Within r2SCAN on HSE06 geometries, substitutional titanium on the hafnium site adjacent to hydrogen in an interstitial position in ordered Hf₀.₅Zr₀.₅O₂ [Pc] (polar orthorhombic phase, Hf and Zr in alternate (001) planes, charge 0, spin 1/2, about C1 symmetry, nucleus: Ti with 7 O at 2.08 to 2.36 Å and 1 H at 2.30 Å, part of the defect and with the most spin) (remark: transition-metal guests' couplings missed their lab check; much of the isotropic part may be the PAW potential's error; the orbital term is left out, and may be large; in a test radical the isotropic part was over 25% off the all-electron value) is found to have a ⁴⁷Ti Fermi contact term a_iso of 25.4 MHz.
Ir on Ti's site in rutile TiO2 [P42/mnm] (charge +2, spin 3/2, about D2h symmetry, nucleus: Ti with 6 O at 1.86 to 2.06 Å, 3.06 Å from the atom with the most spin, mean of 2 alike) was studied in r2SCAN on HSE06 geometries (remark: hardly checked against measurements for such a metal; in a test radical the isotropic part was over 25% off the all-electron value), where its ⁴⁷Ti Fermi contact term a_iso equals -3.94 MHz and its ⁴⁷Ti anisotropic hyperfine coupling b (A∥ = a + 2b) equals -0.69 MHz.
Within DD-PBE0 on HSE06 geometries, substitutional titanium on the yttrium site in cubic Y₂O₃ (charge +2, spin 1/2, on the Y site with 6 O at a mean 2.28 Å, about C1 symmetry, nucleus: Ti with 5 O at 1.85 to 2.13 Å, part of the defect, 2.93 Å from the atom with the most spin) (remark: transition-metal guests' couplings missed their lab check) is found to have a ⁴⁷Ti Fermi contact term a_iso of 1.61 MHz and a ⁴⁷Ti anisotropic hyperfine coupling b (A∥ = a + 2b) of 0.19 MHz.
Within r2SCAN on HSE06 geometries, Ti on Hf's site next to a vacancy of O in HfO2 [Pca21] (charge +1, spin 1/2, on the O site with 4 Hf at a mean 2.18 Å, about C1 symmetry, nucleus: Ti with 6 O at 1.91 to 2.30 Å, part of the defect and with the most spin) (remark: transition-metal guests' couplings missed their lab check; much of the isotropic part may be the PAW potential's error; the electron may be partly the host's own; the orbital term is left out, and may be large; in a test radical the isotropic part was over 25% off the all-electron value) is found to have a ⁴⁷Ti Fermi contact term a_iso of 1.99 MHz.